Calculated properties

When Ba5Ta2O10 (space group Cm, no. 8) is calculated with r²SCAN, the density is 7.21 g/cm3 and the cohesive energy E_c is 6.37 eV atom⁻¹. When Ca3AsBr3 (space group Pm-3m, no. 221) is calculated with r2SCAN+rVV10, the density is 3.54 g/cm3, the energy relative to the most stable decomposition products is -13 meV atom⁻¹ and the cohesive energy E_c is 4.07 eV atom⁻¹. We ran embedded-cluster CASCI(3,5) on r2SCAN orbitals on Cs2LiScCl6:Cr³⁺ at 8 GPa and found that its E_abs(⁴A_2 → ⁴T_2) is 1.575 eV, its Stokes shift energy of the ⁴T_2 level is 0.290 eV and its emitted photon energy is 1.286 eV. When the (11-20) surface of AcNiAl (space group P-62m) (no spin) is calculated with r²SCAN, the specific surface energy is 0.98 J/m². We ran the learned potential PET-MAD, at its own relaxed structure and not DFT's on CaZn2Al20 (space group P4/nmm, no. 129) and found that its V_0 (MLIP-relaxed structure) is 16.69 Å³ per atom, its ML-potential energy of formation for structures optimised with the same potential is -0.031 eV atom⁻¹ and its MLIP energy above competing phases (MLIP-relaxed structures) is 46 meV atom⁻¹. When Ca2ThZrSb2 (space group P-4m2) is calculated with r²SCAN, the net spin moment is 0.00 μ_B/atom. When CaZnSi (space group P-6m2, no. 187) is calculated with r²SCAN, the density is 3.46 g/cm3, the energy relative to the most stable decomposition products is 41 meV atom⁻¹, the cohesive energy E_c is 3.23 eV atom⁻¹ and the density of states at the Fermi level is 0.36 per eV per atom. We ran r²SCAN on Na2VPN4 (space group I-4) and found that its formation enthalpy is -0.85 eV atom⁻¹.